ScHf₃N₄ [#221] by G0W0 from r²SCAN -> inelastic lifetime τ of 2 eV electrons in the G0W0 approximation 6.9 fs, G0W0 electron inelastic mean free path at 2 eV 6.1 nm, G0W0 electron inelastic mean free path at 5 eV 1.1 nm, quasihole lifetime at 2 eV from one-shot GW 6.9 fs, hole IMFP at 2 eV (G0W0) 6.6 nm
Pt₅ZnGe [#123] by r2SCAN -> root mean square Fermi velocity 5.31 10⁵ m/s, a-axis plasma frequency 5.50 eV, plasma energy along the b direction 5.50 eV, c-axis plasma energy ħω_p 4.79 eV
zinc orthosilicate [#122] by r²SCAN with the gap of HSE06, with independent particles -> largest principal refractive index at 1550 nm 1.74
Mg2HgTe3 [Imm2], (010) surface by r²SCAN+rVV10 -> surface energy per unit area 0.36 J/m²
Rb₄Hf₃S₁₄ [#15], (11-1) face by r²SCAN+rVV10 -> surface energy per unit area 0.24 J/m²
Cd2Sn2As3P [C2] by r²SCAN+rVV10 -> largest principal value of the r2SCAN BTE lattice thermal conductivity tensor at 300 K 8.62 W/mK, isotope effect P = κ_pure/κ_nat − 1 on the lattice thermal conductivity at 300 K in vdW-corrected r2SCAN 1.5 %
MgBeSn₂P₄ [#82] by B3LYP -> static dielectric constant ε_0 11.2
silver(I) sulfide [#19], (102) face by r2SCAN -> surface energy per unit area 0.38 J/m²
KV(HPO₄)(PO₄) [#7] by Boltzmann equation in r²SCAN+U -> proportion of κ_lat due to intermode phonon tunnelling at 300 K (Boltzmann transport, r²SCAN+U) 46.00 %, mean phonon Γ/ω at 300 K (r2SCAN+U BTE) 6.50 %
orthorhombic magnesium silicon nitride by HSE06, without spin-orbit coupling -> computed band gap energy E_g of the photodiode material 5.53 eV
LiYTe₂ [#166] by r2SCAN -> ρ_calc 5.03 g/cm^3, decomposition energy ΔE_d (compound minus competing phases) -28 meV atom⁻¹, E_coh 4.10 eV per atom
La₃NiGa [#12] by r2SCAN -> phonon-limited resistivity along the most conductive direction at 300 K 210.22 uOhm cm